DFT results

- cubic ordered Ba$_{0.5}$Ca$_{0.5}$NbO$_{3}$ [Fm$\bar{3}$m, no. 225]: DFT (PBEsol) minimum optical phonon frequency ω$_{min}$ at the Γ point (imaginary modes negative) -98.96 cm-1
- rhombohedral Mo$_{3}$WNb$_{3}$ [R3m, no. 160]: PET-OMAD-S (machine-learned potential) minimum optical phonon frequency ω$_{min}$ at the Γ point (imaginary modes negative) 38.21 cm-1
- trigonal ordered Hg$_{0.5}$Zn$_{0.5}$S [P3m1, no. 156]: DFT (LDA) minimum optical phonon frequency ω$_{min}$ at the Γ point (imaginary modes negative) 11.35 cm-1
- HgPbSSe [Pmm2]: DFT (PBE) minimum optical phonon frequency ω$_{min}$ at the Γ point (imaginary modes negative) 20.60 cm-1
- nickeline (NiAs), -2% biaxial strain in the (0001) plane: DFT (PBE) minimum optical phonon frequency ω$_{min}$ at the Γ point (imaginary modes negative) 142.0 cm-1
- orthorhombic Ga$_{2}$InAs$_{3}$ [Imm2, no. 44], +1% biaxial strain in the (010) plane: GFN1-xTB (tight binding) minimum optical phonon frequency ω$_{min}$ at the Γ point (imaginary modes negative) 40.07 cm-1
- tetragonal GeP$_{2}$Te$_{4}$ [I$\bar{4}$m2, no. 119]: PET-OMat-S (machine-learned potential) minimum optical phonon frequency ω$_{min}$ at the Γ point (imaginary modes negative) -150.6 cm-1
- cubic PtMg$_{2}$Li [Fm$\bar{3}$m, no. 225], -1% biaxial strain in the (111) plane: DFT (PBE) minimum optical phonon frequency ω$_{min}$ at the Γ point (imaginary modes negative) 153.1 cm-1
- orthorhombic Sc$_{2}$YN$_{3}$ [Immm, no. 71], +0.5% uniaxial strain along [100]: DFT (PBEsol) minimum optical phonon frequency ω$_{min}$ at the Γ point (imaginary modes negative) 138.7 cm-1
- tetragonal MnYSi [P4/nmm, no. 129]: DFT (PBEsol) minimum optical phonon frequency ω$_{min}$ at the Γ point (imaginary modes negative) 129.7 cm-1
- CsCl-type LiAg [Pm-3m], -1% uniaxial strain along [110]: vdW-DF-C09 minimum optical phonon frequency ω$_{min}$ at the Γ point (imaginary modes negative) 337.4 cm-1
- rhombohedral ordered Sn$_{0.25}$Si$_{0.75}$ [R3m, no. 160]: DFT (PBEsol) minimum optical phonon frequency ω$_{min}$ at the Γ point (imaginary modes negative) 74.22 cm-1
- K2AgInF6 [Fm-3m]: DFT (PBEsol) minimum optical phonon frequency ω$_{min}$ at the Γ point (imaginary modes negative) -100.8 cm-1, mean electronic dielectric constant ε$_{∞}$ 2.512, orientationally averaged refractive index in the long-wavelength limit 1.585, signed birefringence (n$_{ε}$ − n$_{ω}$) 0.000
- MgI$_{2}$, ultrathin sheet: DFT (PBEsol) minimum optical phonon frequency ω$_{min}$ at the Γ point (imaginary modes negative) 34.14 cm-1
- orthorhombic Nb$_{2}$Pd$_{3}$Te$_{8}$ [Pbam, no. 55]: DFT (PBE) minimum optical phonon frequency ω$_{min}$ at the Γ point (imaginary modes negative) 10.34 cm-1
- Sc2GaAlO6 [Cm]: SevenNet-0 (machine-learned potential) minimum optical phonon frequency ω$_{min}$ at the Γ point (imaginary modes negative) 97.75 cm-1